compound & case & method & remark & common logarithm of the net per-site reaction rate in s⁻¹ at 150 °C, competition from other reactions ignored & common logarithm of the net per-site reaction rate in s⁻¹ at 250 °C, competition from other reactions ignored & common logarithm of the net per-site reaction rate in s⁻¹ at 350 °C, competition from other reactions ignored \\
\hline
aminated (001) facet of monoclinic HfO$_2$ with bridge sites occupied by NH$_2$ at 3.8 groups/nm² and OH at 3.8 groups/nm² & reaction [C6H6N]* + HfCl4 → Cl* + [C6H6N]HfCl3 at a full inhibitor layer of aniline (bound by aniline + NH2* → C6H6N* + NH3; 3.8 per nm²), cell footprint 1.06 nm², gas pressure set to 10 Pa & transition-state theory on ωB97M-V//r²SCAN+rVV10 & not checked against measurements; in the adsorbed product the ligand only bridges to the surface; no saddle was found; the products lie above the transition state; the slab has a lower form; with estimated vibrations & -4.6 & -5.2 & -3.8 \\